{"formula": "BiAsSe2Te", "case": "two-dimensional crystal, 180°-twisted bilayer, Te-on-Bi stacking", "xc": "LDA", "remark": "doubtful", "IP [eV]": 5.76}
{"formula": "Ru2RhNiAl4", "sg": "Pmm2", "xc": "PET-OMat-S (machine-learned potential)", "cell volume per atom [Å3/atom]": 13.2}
{"formula": "PbBr2", "case": "two-dimensional crystal, parallel-stacked bilayer, Br on top of Br", "xc": "r²SCAN", "IP [eV]": 7.26}
{"formula": "AgNbO3", "sg": "R-3c", "xc": "r²SCAN", "average electron effective mass [m0]": 0.45}